Simulation summary

compound & space group & theory & Zr-site bond length averaged over the 3 nearest neighbours [angstrom] \\
\hline
monoclinic iron zirconium silicide Fe$_4$Zr$_5$Si$_3$ & C2 & PBEsol & 2.587 \\